Si(001) 2×1 surface without co-adsorbates, reaction H* + H* → H2(g) (recombinative desorption) at the two atoms of one dimer (Si-H and Si-H), 2.36 nm² slab cell
functional: RPBE//r2SCAN+rVV10
remark: r2SCAN+rVV10 missed its lab check on barriers
activation energy: 2.33 eV
E_b,rev referenced to the adsorbed products: 0.63 eV

amorphous SiO₂ with 4.1 OH/nm², reaction O-H* + Ru(PhEt)(Et-chd) → O-Ru(PhEt)(Et-chd·H)* (Ru(PhEt)(Et-chd) = (1-ethyl-1,4-cyclohexadiene)(ethylbenzene)ruthenium) at a full inhibitor layer of acetic acid (bound by AcOH + OH* → C2H3O2* + H2O; 3.4 per nm²), less one molecule per cell,, lateral cell area: 1.45 nm²
functional: HSE06-D3(BJ)//r2SCAN+rVV10
remark: not checked against measurements; a spectator ligand has slipped on or left its metal; an unconfirmed saddle; crowded by its periodic images; one patch of a glass that a learned potential made; the slab has a lower form
activation barrier from the adsorbed state: 1.86 eV

amorphous Al₂O₃ with 7.2 OH/nm², reaction pyrrole → NC4H4* + H* (by N-H scission), lateral cell area: 1.11 nm²
functional: r2SCAN+rVV10
remark: this method missed its lab check on barriers; includes a surface proton's move; one patch of a glass that a learned potential made; the slab has a lower form
activation barrier from the adsorbed state: 1.27 eV

β-Si3N4(0001) with 6.0 NH2 and 6.0 NH per nm², etch step (*N)2(*NH)Sn(NH2) + HF(g) + H2O(g) → (*N)2(*NH)SnF + H2O(g) + NH3(g) (HF replacing NH2, with H2O as the proton's relay; Sn in place of the reacting Si atom), 1.50 nm² cell
functional: HSE06-D3(BJ)//r2SCAN+rVV10
remark: r2SCAN+rVV10 missed its lab check on barriers
activation barrier (from an intermediate): 0.39 eV
transition-state energy minus the sum of the isolated reactant energies: -0.96 eV
reverse barrier height (from an intermediate state): 0.53 eV
overall barrier height (greatest energy of any state above any preceding one, desorption steps included): 0.93 eV

amorphous AlF3, ligand transfer F* + SiCl2(CH3)2 → Cl* + SiFCl(CH3)2, which hands Cl to a top Al atom (originally bonded to 5 F), 1.39 nm² cell
functional: r2SCAN+rVV10
remark: this method missed its lab check on barriers; a higher saddle may lie on the way; one site of one small amorphous model; the barrier may be largely the molecule's release from another site
activation energy from the adsorbed state: 1.36 eV
relative energy of the transition state, with the separated reactants as zero: 0.24 eV
reverse barrier height referenced to the adsorbed products: 0.80 eV

hydrogen-passivated (2×1) reconstruction of the silicon (001) surface, outside the reaction site, reaction H* + Cl* → HCl(g) (recombinative desorption) at the two atoms of one dimer (Si-H and Ge-Cl), 2.36 nm² slab cell
functional: HSE06-D3(BJ)//r2SCAN+rVV10 with a ωB97M-V cluster correction
remark: r2SCAN+rVV10 missed its lab check on barriers; no saddle was found
activation energy: 2.55 eV

hydroxylated monoclinic-phase ZrO₂ (1̄11), bridging OH site density 4.5 per nm², reaction O-H* + SiMe3(NMe2) → O-SiMe3* + HNMe2 (first ligand exchange), 1.33 nm² slab cell
functional: rev-vdW-DF2//r2SCAN+rVV10
remark: r2SCAN+rVV10 missed its lab check on barriers
activation energy from the adsorbed state: 0.57 eV
ΔE‡ measured from the infinitely separated reactants: -0.21 eV
E_b,rev referenced to the adsorbed products: 1.06 eV
overall kinetic barrier for reaction and desorption (largest cumulative climb between any state and a later one): 0.63 eV

Ru(0001)-(1×1)-H with H in fcc sites, reaction SiMe3(NMe2) → C5H14NSi* + H* (by C-H scission; SiMe3(NMe2) = (dimethylamino)trimethylsilane), lateral cell area: 1.01 nm²
functional: r2SCAN+rVV10
remark: this method missed its lab check on barriers; a structure isn't fully relaxed; the saddle may be that of another motion
activation barrier from the adsorbed state: 1.38 eV
transition-state level, with the zero of energy at the separated reactants: 0.67 eV

clean Ge(001)-2×1, strained by −1.5% in its plane, reaction SiHCl3(g) → SiHCl2* + Cl* (dissociative adsorption; the two halves go to the two atoms of one dimer) at whichever two nearby dimer atoms give the lowest path (bare Ge and bare Ge), 2.48 nm² cell
functional: r2SCAN+rVV10
remark: this method missed its lab check on barriers
activation energy from the adsorbed state: 0.37 eV
ΔE‡ measured from the infinitely separated reactants: -0.03 eV
reverse barrier height E_b,rev: 1.59 eV
overall reaction barrier, maximum energy rise from any state to a subsequent state: 0.37 eV

wurtzite-phase ZnO(0001) ALD starting surface with 5.6 bridging hydroxyls (OH) per nm², reaction O-H* + O-GaEt2* → (O)2GaEt* + C2H6 (later ligand exchange; following O-H* + GaEt3 → O-GaEt2* + C2H6; the grafted Ga is bonded to one O and one OH of the surface), 1.08 nm² slab cell
functional: HSE06-D3(BJ)//r2SCAN+rVV10
remark: r2SCAN+rVV10 missed its lab check on barriers; may be largely strain; the polar slab has an unscreened field
activation energy: 1.37 eV
E_b,rev referenced to the adsorbed products: 0.82 eV

Si₂₇C₁₈O₄₅H₅₄ model of organosilicate glass (SiCOH) with a methyl-to-silicon ratio of 2:3, reaction Si-O + NH3 → Si-NH2 + H-O of one molecule with one Si-O bond, bond with min. E_TS among those tested
functional: PBE0-D3(BJ) on r2SCAN+rVV10 geometries
remark: barely checked against measurements; the glass is a bond-switching model; probably about 0.2 eV too low, to judge by coupled cluster on molecules
barrier height from the molecule's lowest-energy configuration adjacent to the bond: 1.36 eV

bare TiN(100) slab, reaction [C6H5S]* + Ru(tmm)(CO)3 → [C6H5S]Ru(tmm)(CO)2* + CO (Ru(tmm)(CO)3 = tricarbonyl(trimethylenemethane)ruthenium) at a full inhibitor layer of benzenethiol (bound by PhSH → C6H5S* + ½ H2; 2.8 per nm²), less one molecule per cell,, lateral cell area: 1.78 nm²
functional: optB88-vdW//r2SCAN+rVV10
remark: not checked against measurements; an unconfirmed saddle; its electronic state is in doubt
activation barrier from the adsorbed state: 1.57 eV

bare Cu(111), reaction C2H3O2* → CH3* + CO2 at a full inhibitor layer of acetic acid (bound by AcOH → C2H3O2* + ½ H2; 6.7 per nm²), 1.48 nm² cell
functional: rev-vdW-DF2//r2SCAN+rVV10
remark: r2SCAN+rVV10 missed its lab check on layers' densities and losses; a surface atom is also pulled from its site
activation barrier: 2.46 eV

amorphous HfO₂ with 6.7 OH/nm², reaction O-H* + Ru(cymene)(chd) → O-Ru(chd)(cymene·H)* (Ru(cymene)(chd) = (1,3-cyclohexadiene)(p-cymene)ruthenium), lateral cell area: 1.19 nm²
functional: rev-vdW-DF2//r2SCAN+rVV10
remark: r2SCAN+rVV10 missed its lab check on barriers; a lower path may exist; one patch of a glass that a learned potential made
activation barrier from the adsorbed state: 1.51 eV
transition-state level, with the zero of energy at the separated reactants: 0.35 eV

bare W(110), reaction MoO2(acac)2 → MoO(acac)2* + O* (MoO2(acac)2 = bis(acetylacetonato)dioxomolybdenum), 1.48 nm² cell
functional: r2SCAN+rVV10
remark: this method missed its lab check on barriers; a higher saddle may lie on the way; other bonds change too; the adsorbed molecule has a nearly broken bond; the saddle may be that of another motion
activation barrier from the adsorbed state: 0.05 eV

amorphous Ta₂O₅ with 4.7 OH/nm², reaction O-H* + Ru(EtCp)2 → O-Ru(EtCp)* + EtCpH (Ru(EtCp)2 = bis(ethylcyclopentadienyl)ruthenium) at a full inhibitor layer of (dimethylamino)trimethylsilane (bound by SiMe3(NMe2) + H* → SiC3H9* + C2H7N; 3.9 per nm²), less one molecule per cell,, lateral cell area: 1.27 nm²
functional: optB88-vdW//r2SCAN+rVV10
remark: not checked against measurements; crowded by its periodic images; one patch of a glass that a learned potential made; the slab has a lower form
activation barrier from the adsorbed state: 2.48 eV

(100) surface of HfF₄ with one extra HfF₄ unit, ligand transfer F* + AlCl(CH3)2 → CH3* + AlFCl(CH3), which hands CH3 to the added Hf atom (originally bonded to 6 F), lateral cell area of 1.52 nm²
functional: HSE06-D3(BJ)//r2SCAN+rVV10
remark: r2SCAN+rVV10 missed its lab check on barriers; a higher saddle may lie on the way; the barrier may be largely the molecule's release from another site
activation energy from the adsorbed state: 1.04 eV
relative energy of the transition state, with the separated reactants as zero: -0.76 eV
reverse barrier height referenced to the adsorbed products: 0.39 eV
overall barrier height with desorption, max(E_j − E_i) for state j after state i: 2.14 eV

AlN(0001) with 0.75 ML NH₂ + 0.25 ML NH₃ on the surface Al atoms, reaction N-H* + RuO4 → N-RuO3(OH)*, lateral cell area: 1.00 nm²
functional: HSE06-D3(BJ)//r2SCAN+rVV10
remark: r2SCAN+rVV10 missed its lab check on barriers; the polar slab has an unscreened field
activation barrier from the adsorbed state: 2.26 eV
transition-state level, with the zero of energy at the separated reactants: 1.84 eV